CH3CO* → CH3* + CO* on Ru(10-15) | harmonic transition-state theory on r2SCAN+rVV10//rev-vdW-DF2 (remark: the same calculation in rev-vdW-DF2 missed its lab check on barriers) | log10 k_fwd (s⁻¹) at 200 °C: 6.9 | log10 k_fwd (s⁻¹) at 300 °C: 8.1 | log10 k_fwd (s⁻¹) at 400 °C: 9.0 | log10 kb (s⁻¹ per site, unit coverages) at 300 °C: -0.3
Ir(C2H5)F5* + H* → IrF5* + C2H6* step on the (111) surface of Ir | harmonic transition-state theory on r2SCAN+rVV10//rev-vdW-DF2 (remark: the same calculation in rev-vdW-DF2 missed its lab check on barriers; the saddle is only one stage's, and another may be higher; DFT didn't follow the whole path; further bonds break past the saddle) | log10 of the forward rate coefficient in s⁻¹ per surface site at 200 °C, for unit coverages of the reactants: -1.1 | log10 of the forward rate coefficient in s⁻¹ per surface site at 300 °C, for unit coverages of the reactants: 1.3 | log10 of the forward rate coefficient in s⁻¹ per surface site at 400 °C, for unit coverages of the reactants: 3.0 | log10 kb (s⁻¹ per site, unit coverages) at 300 °C: -0.3
the reaction Si3H8* → SiH3SiH2* + SiH3* on Si-terminated CoSi2(111) precovered with 16.1 Si per nm², 1.12 nm² cell | harmonic transition-state theory on r2SCAN+rVV10//rev-vdW-DF2 (remark: the same calculation in rev-vdW-DF2 missed its lab check on clean surfaces' barriers) | log10 k_fwd (s⁻¹) at 200 °C: 2.8 | log10 k_fwd (s⁻¹) at 300 °C: 4.4 | log10 k_fwd (s⁻¹) at 400 °C: 5.6 | log10 kb (s⁻¹ per site, unit coverages) at 300 °C: -7.8 | log10 of the reaction probability per gas-surface collision at 300 °C: -8.1
*MoCl5 → *MoCl4 + *Cl on Mo(110) predosed with oxygen to 10.7 atoms nm⁻², slab area 1.12 × 10⁻¹⁴ cm² per cell | harmonic transition-state theory on rev-vdW-DF2 (remark: this method missed its lab check on clean surfaces' barriers; the layer rearranges into a higher form than its reference, and a lower one may exist; it may split as it lands; the layer has a lower arrangement that the search missed; further bonds break past the saddle) | log10 k_fwd (s⁻¹) at 200 °C: 6.3 | log10 k_fwd (s⁻¹) at 300 °C: 7.5 | log10 k_fwd (s⁻¹) at 400 °C: 8.3
the reaction BC* → B* + C* on Rh(211) | harmonic transition-state theory on optB88-vdW//rev-vdW-DF2 (remark: the same calculation in rev-vdW-DF2 missed its lab check on barriers) | log10 k_fwd (s⁻¹) at 200 °C: 7.3 | log10 k_fwd (s⁻¹) at 300 °C: 8.3 | log10 k_fwd (s⁻¹) at 400 °C: 9.0 | log10 kb (s⁻¹ per site, unit coverages) at 300 °C: 2.5
loss of one F atom from adsorbed MoF4 to the surface, forming MoF3* and F*, on Si-terminated MoSi2(112) in the tetragonal phase | harmonic transition-state theory on RPBE//rev-vdW-DF2 (remark: the saddle is mainly another motion than the bond's breaking) | log10 k_fwd (s⁻¹) at 200 °C: 9.8 | log10 k_fwd (s⁻¹) at 300 °C: 10.3 | log10 k_fwd (s⁻¹) at 400 °C: 10.6 | log10 kb (s⁻¹ per site, unit coverages) at 300 °C: 2.0
*CHCHN → *CCHN + *H on the Al/Ni-terminated NiAl(110) facet | harmonic transition-state theory on r2SCAN+rVV10//rev-vdW-DF2 (remark: the same calculation in rev-vdW-DF2 missed its lab check on barriers) | log10 k_fwd (s⁻¹) at 200 °C: 3.6 | log10 k_fwd (s⁻¹) at 300 °C: 5.3 | log10 k_fwd (s⁻¹) at 400 °C: 6.4 | log10 kb (s⁻¹ per site, unit coverages) at 300 °C: 8.1
*Al(CH3)2Cl + *TiBr4 → *Al(CH3)2BrCl + *TiBr3 on Al-terminated Al3Ti(110) | harmonic transition-state theory on r2SCAN+rVV10//rev-vdW-DF2 (remark: the same calculation in rev-vdW-DF2 missed its lab check on barriers; an adsorbate has partly split; may include the slab's own magnetism; the program warned about an electronic state; only an estimate, as no saddle converged) | log10 of the forward rate coefficient in s⁻¹ per surface site at 200 °C, for unit coverages of the reactants: 6.2 | log10 of the forward rate coefficient in s⁻¹ per surface site at 300 °C, for unit coverages of the reactants: 7.5 | log10 of the forward rate coefficient in s⁻¹ per surface site at 400 °C, for unit coverages of the reactants: 8.4
the reaction CH* → C* + H* on Al/Rh-terminated RhAl(110) | harmonic transition-state theory on RPBE//rev-vdW-DF2 | log10 k_fwd (s⁻¹) at 200 °C: -2.8 | log10 k_fwd (s⁻¹) at 300 °C: 0.0 | log10 k_fwd (s⁻¹) at 400 °C: 2.0 | log10 kb (s⁻¹ per site, unit coverages) at 300 °C: 5.7
reaction Mo((CH3)3CN)2N* → Mo((CH3)3CN)N* + (CH3)3CN* on Mo/N-terminated β-Mo2N(001) | harmonic transition-state theory on r2SCAN+rVV10//rev-vdW-DF2 (remark: the same calculation in rev-vdW-DF2 missed its lab check on barriers; the program warned about an electronic state; the saddle has no imaginary mode on a rigid slab) | log10 k_fwd (s⁻¹) at 200 °C: 2.2 | log10 k_fwd (s⁻¹) at 300 °C: 4.0 | log10 k_fwd (s⁻¹) at 400 °C: 5.2 | log10 kb (s⁻¹ per site, unit coverages) at 300 °C: 6.5
reaction SiCl* → Cl* + Si* on Si/Ti-terminated C54-TiSi2(131) (axes a < b < c) | harmonic transition-state theory on optB88-vdW//rev-vdW-DF2 (remark: the same calculation in rev-vdW-DF2 missed its lab check on barriers; the saddle is mainly another motion than the bond's breaking) | log10 k_fwd (s⁻¹) at 200 °C: 12.1 | log10 k_fwd (s⁻¹) at 300 °C: 12.1 | log10 k_fwd (s⁻¹) at 400 °C: 12.1 | log10 kb (s⁻¹ per site, unit coverages) at 300 °C: 2.5
surface reaction SiI(CH3)2_ads → Si(CH3)2_ads + I_ads on single-crystal Cu(111) | harmonic transition-state theory on rev-vdW-DF2 (remark: this method missed its lab check on barriers; an adsorbate has partly split) | log10 k_fwd (s⁻¹) at 200 °C: 12.7 | log10 k_fwd (s⁻¹) at 300 °C: 12.7 | log10 k_fwd (s⁻¹) at 400 °C: 12.7
reaction Sc(MeCp)2* → Sc(MeCp)* + (MeCp)* on Al/Sc-terminated Al3Sc(111) | harmonic transition-state theory on rev-vdW-DF2 (remark: this method missed its lab check on barriers; DFT didn't follow the whole path) | log10 k_fwd (s⁻¹) at 200 °C: 7.4 | log10 k_fwd (s⁻¹) at 300 °C: 8.4 | log10 k_fwd (s⁻¹) at 400 °C: 9.1 | log10 kb (s⁻¹ per site, unit coverages) at 300 °C: 7.1
TiF4* + AlH2* -> AlH2F* + TiF3* on γ-TiAl(110) with Al termination | harmonic transition-state theory on r2SCAN+rVV10//rev-vdW-DF2 (remark: the same calculation in rev-vdW-DF2 missed its lab check on barriers; the slab's lower magnetic state isn't used) | log10 of the forward rate coefficient in s⁻¹ per surface site at 200 °C, for unit coverages of the reactants: 5.4 | log10 of the forward rate coefficient in s⁻¹ per surface site at 300 °C, for unit coverages of the reactants: 6.7 | log10 of the forward rate coefficient in s⁻¹ per surface site at 400 °C, for unit coverages of the reactants: 7.7
reaction SiHN(C(CH3)(NCH3))(CH3)* → SiN(C(CH3)(NCH3))(CH3)* + H* on Sc/Si-terminated ScSi(010) (axes c < a < b) | harmonic transition-state theory on r2SCAN+rVV10//rev-vdW-DF2 (remark: the same calculation in rev-vdW-DF2 missed its lab check on barriers; the program warned about an electronic state) | log10 k_fwd (s⁻¹) at 200 °C: 9.1 | log10 k_fwd (s⁻¹) at 300 °C: 9.9 | log10 k_fwd (s⁻¹) at 400 °C: 10.4 | log10 kb (s⁻¹ per site, unit coverages) at 300 °C: 7.5
the reaction SiCl2N(C(CH3)(NCH3))(CH3)* → Me-amd* + SiCl2* on Ni/Si-terminated NiSi(111), Me-amd: N,N'-dimethylacetamidinate | harmonic transition-state theory on rev-vdW-DF2 (remark: this method missed its lab check on barriers) | log10 k_fwd (s⁻¹) at 200 °C: 7.3 | log10 k_fwd (s⁻¹) at 300 °C: 8.5 | log10 k_fwd (s⁻¹) at 400 °C: 9.3 | log10 kb (s⁻¹ per site, unit coverages) at 300 °C: 5.6
reaction cyclo[CCHCHCHCHCH]* → cyclo[CCCHCHCHCH]* + H* on Si-terminated TiSi(210) (axes b < c < a) | harmonic transition-state theory on rev-vdW-DF2 (remark: this method missed its lab check on barriers) | log10 k_fwd (s⁻¹) at 200 °C: 4.4 | log10 k_fwd (s⁻¹) at 300 °C: 6.0 | log10 k_fwd (s⁻¹) at 400 °C: 7.1 | log10 kb (s⁻¹ per site, unit coverages) at 300 °C: 8.0
reaction Ti(N(CH3)2)3(NH3)(Cp)* → Ti(N(CH3)2)3(Cp)* + NH3* on N/Ti-terminated TiN(100) | harmonic transition-state theory on r2SCAN+rVV10//rev-vdW-DF2 (remark: the same calculation in rev-vdW-DF2 missed its lab check on barriers; only an estimate, as no saddle converged) | log10 k_fwd (s⁻¹) at 200 °C: 10.1 | log10 k_fwd (s⁻¹) at 300 °C: 10.6 | log10 k_fwd (s⁻¹) at 400 °C: 10.9 | log10 kb (s⁻¹ per site, unit coverages) at 300 °C: 9.4
the reaction AlH(CH3)2Cl* → Al(CH3)2Cl* + H* on Al-terminated θ-CuAl2(001) | harmonic transition-state theory on optB88-vdW//rev-vdW-DF2 (remark: the same calculation in rev-vdW-DF2 missed its lab check on barriers; an adsorbate has partly split) | log10 k_fwd (s⁻¹) at 200 °C: 8.3 | log10 k_fwd (s⁻¹) at 300 °C: 9.1 | log10 k_fwd (s⁻¹) at 400 °C: 9.7
SiCl3F_ads → SiCl3_ads + F_ads on silicon-terminated Mo3Si(110) | harmonic transition-state theory on RPBE//rev-vdW-DF2 (remark: DFT didn't follow the whole path; the reactant is unbound in this method, so this means little) | log10 k_fwd (s⁻¹) at 200 °C: 4.8 | log10 k_fwd (s⁻¹) at 300 °C: 6.1 | log10 k_fwd (s⁻¹) at 400 °C: 7.0
the reaction CH3CH2CH2CH* → CH3CH2CH2C* + H* on Co(0001) | harmonic transition-state theory on rev-vdW-DF2 (remark: this method missed its lab check on barriers) | log10 k_fwd (s⁻¹) at 200 °C: 12.9 | log10 k_fwd (s⁻¹) at 300 °C: 13.0 | log10 k_fwd (s⁻¹) at 400 °C: 13.0 | log10 kb (s⁻¹ per site, unit coverages) at 300 °C: 7.4
*CH2C → *CHC + *H on the Si/Ti-terminated Ti5Si3(0001) facet | harmonic transition-state theory on r2SCAN+rVV10//rev-vdW-DF2 (remark: the same calculation in rev-vdW-DF2 missed its lab check on barriers; run without spin, with rev-vdW-DF2's change with spin added; the program warned about an electronic state) | log10 k_fwd (s⁻¹) at 200 °C: 10.2 | log10 k_fwd (s⁻¹) at 300 °C: 10.6 | log10 k_fwd (s⁻¹) at 400 °C: 10.9 | log10 kb (s⁻¹ per site, unit coverages) at 300 °C: -5.9
the reaction Al(N(CH3)2)* → Al* + N(CH3)2* on W(110) | harmonic transition-state theory on rev-vdW-DF2 (remark: this method missed its lab check on barriers) | log10 k_fwd (s⁻¹) at 200 °C: 7.5 | log10 k_fwd (s⁻¹) at 300 °C: 8.4 | log10 k_fwd (s⁻¹) at 400 °C: 9.1 | log10 kb (s⁻¹ per site, unit coverages) at 300 °C: 7.2
elementary step cyclo[CH2CH2CH2CH2CH2CH2CH2CH2]* → cyclo[CH2CH2CH2CH2CH2CH2CH2CH]* + H* over Si-terminated PtSi(011) (lattice parameters b < a < c) | harmonic transition-state theory on rev-vdW-DF2 (remark: this method missed its lab check on barriers) | log10 k_fwd (s⁻¹) at 200 °C: 0.9 | log10 k_fwd (s⁻¹) at 300 °C: 2.9 | log10 k_fwd (s⁻¹) at 400 °C: 4.3 | log10 kb (s⁻¹ per site, unit coverages) at 300 °C: -5.4 | log10 of the reaction probability per gas-surface collision at 300 °C: -8.8
Si2H6* → 2 SiH3* on Si-terminated NiSi2(111) | harmonic transition-state theory on rev-vdW-DF2 (remark: this method missed its lab check on barriers; a lower path, on which other bonds change too, may exist) | log10 k_fwd (s⁻¹) at 200 °C: 3.4 | log10 k_fwd (s⁻¹) at 300 °C: 4.8 | log10 k_fwd (s⁻¹) at 400 °C: 5.9 | log10 kb (s⁻¹ per site, unit coverages) at 300 °C: -4.1 | log10 of the reaction probability per gas-surface collision at 300 °C: -7.5
fragmentation of adsorbed Al(C2H5)F2 into AlF2 and C2H5 adspecies on Al-terminated RuAl(100) | harmonic transition-state theory on rev-vdW-DF2 (remark: this method missed its lab check on barriers) | log10 k_fwd (s⁻¹) at 200 °C: -0.8 | log10 k_fwd (s⁻¹) at 300 °C: 1.6 | log10 k_fwd (s⁻¹) at 400 °C: 3.3 | log10 kb (s⁻¹ per site, unit coverages) at 300 °C: 7.2 | log10 of the reaction probability per gas-surface collision at 300 °C: 0.0
the reaction SiCl3OCH3* → CH3O* + SiCl3* on Si-terminated NbSi2(10-12) | harmonic transition-state theory on rev-vdW-DF2 (remark: this method missed its lab check on barriers; DFT didn't follow the whole path) | log10 k_fwd (s⁻¹) at 200 °C: 6.7 | log10 k_fwd (s⁻¹) at 300 °C: 7.4 | log10 k_fwd (s⁻¹) at 400 °C: 8.0 | log10 kb (s⁻¹ per site, unit coverages) at 300 °C: 0.0 | log10 of the reaction probability per gas-surface collision at 300 °C: -5.5